[r²SCAN+rVV10] hydroxylated monoclinic HfO2(-111), with 2.3 terminal OH and 2.3 bridging OH per nm², band of the bend of OH bonded to two Hf (the 4th highest in wavenumber of 5 such; one mode per cell) at the reacting site before the step O-H* + RuCp2 → O-Ru(C5H5)* + CpH, 1.3 nm² cell (remark: not checked against measurements): out-of-plane IR intensity per cell = 66 km/mol
[DFT-PBEsol] bare AlN(10-10), band of the Al-N stretch of N bonded to Al and two C (mixed with the symmetric N-C stretch of CH3 bonded to N; one mode per cell) at the reacting site after the step SiMe3(NMe2) → SiMe3* + NMe2*, 0.9 nm² cell (remark: not checked against measurements; the product may have lower forms): out-of-plane IR intensity per cell = 0.8 km/mol
[r²SCAN+rVV10] Ir(111) with 0.25 ML of O in fcc hollows, (2×2), band of the antisymmetric Pt-C stretch of CH3 bonded to Pt (one mode per cell) at the reacting site after the step Pt(MeCp)Me3 → C9H15Pt* + H* (Pt(MeCp)Me3 dissociates at a C-H bond of the ring's methyl), cell area 1.0 nm² (remark: not checked against measurements; the product may have lower forms): out-of-plane IR intensity per cell = 0.3 km/mol
[rev-vdW-DF2] α-cristobalite SiO2(101) surface with 4.9 single silanol groups per nm², band of the symmetric C-H stretch of CH3 bonded to O (3 modes per cell) at the reacting site after the step Hf-O-H* + Ti(OMe)4 → Hf-O-Ti(OMe)3* + MeOH (earlier: HfCl4 binds at O-H and loses Cl as HCl, then H2O replaces the grafted group's Cl with OH, releasing HCl (three times)), cell area 1.6 nm² (remark: not checked against measurements; the product may have lower forms): out-of-plane IR intensity per cell = 63 km/mol
[DFT-PBEsol] Si(110) surface with all other sites capped by H, band of the Ge-H stretch of GeH3 bonded to Si (4 modes per cell) at the reacting site after the step Ge2H6(g) → GeH3* + GeH3* (at two top atoms that face each other across a trough (bare Si and bare Si)), cell area 1.3 nm² (remark: not checked against measurements; the product may have lower forms; rough, from few k-points): IR intensity per cell summed over both in-plane directions = 490 km/mol
[rev-vdW-DF2] InGaZnO4 (amorphous, surface OH: 6.9 nm⁻²), band of the twist of SiH2 bonded to N and O (mixed with the C-C stretch of CH3 bonded to C; one mode per cell) at the reacting site before the step O-H* + O-SiH2(NHtBu)* → (O)2SiH2* + tBuNH2 (earlier: SiH2(NHtBu)2 binds at O-H and loses NHtBu as tBuNH2), cell area 1.2 nm² (remark: not checked against measurements; one small patch, and a learned potential made the glass): out-of-plane IR intensity per cell = 0.0 km/mol
[r²SCAN+rVV10] (0001)-oriented β-Si3N4 with 6.0 NH2 and 6.0 NH surface species per nm², band of the rock of CH3 bonded to C (mixed with the rock of CH2 bonded to C and Ru; the lower in wavenumber of 2 such; 2 modes per cell) at the reacting site after the step Ru(dmbd)(CO)3 → Ru(dmbd)(CO)2* + CO (dmbd = 2,3-dimethylbutadiene), cell area 1.5 nm² (remark: not checked against measurements; the product may have lower forms): out-of-plane IR intensity per cell = 1.5 km/mol
[r²SCAN+rVV10] clean (100) face of germanium with p(2×2)-ordered buckled dimers, band of the C-H stretch of CH2 bonded to C and N (the higher in wavenumber of 2 such; one mode per cell) at the reacting site after the step Hf(NEtMe)4 → Hf(NEtMe)3* + NEtMe*, cell area 1.3 nm² (remark: not checked against measurements; the product may have lower forms): out-of-plane IR intensity per cell = 1.4 km/mol
[DFT-PBEsol] hydroxyl-covered (0001) face of alpha-Al2O3 with 15.3 bridged OH groups/nm², band of the O-H stretch of hydrogen-bonded OH bonded to two Al (3 modes per cell) at the reacting site after the step O-H* + SiCl4 → O-SiCl3* + HCl, cell area 1.4 nm² (remark: not checked against measurements; the product may have lower forms; rough, from few k-points): IR intensity per cell summed over both in-plane directions = 330 km/mol
[rev-vdW-DF2] bare Mo(110), band of the antisymmetric C-H stretch of CH3 bonded to C (4 modes per cell) at the reacting site after the step Ru(dmbd)(CO)3 → Ru(dmbd)(CO)2* + CO* (dmbd = 2,3-dimethylbutadiene), 1.1 nm² cell (remark: not checked against measurements; the product may have lower forms): out-of-plane IR intensity per cell = 8.7 km/mol
[r²SCAN+rVV10] Ru(0001) (clean), band of the bend of NH bonded to three Ru (mixed with the in-plane vibration of H bonded to three Ru; 2 modes per cell) at the reacting site after the step NH2* → NH* + H* (earlier: NH2 is adsorbed alone), cell area 1.0 nm² (remark: not checked against measurements; the product may have lower forms): out-of-plane IR intensity per cell = 0.0 km/mol
[r²SCAN+rVV10] Co(0001) (clean), band of the bend of CH bonded to two C and Co (mixed with the bend of CH bonded to two C; the 2nd highest in wavenumber of 3 such; 2 modes per cell) at the reacting site after the step aniline → NHPh* + H* (aniline dissociates at a bond to H), cell area 0.8 nm² (remark: not checked against measurements; the product may have lower forms): out-of-plane IR intensity per cell = 0.3 km/mol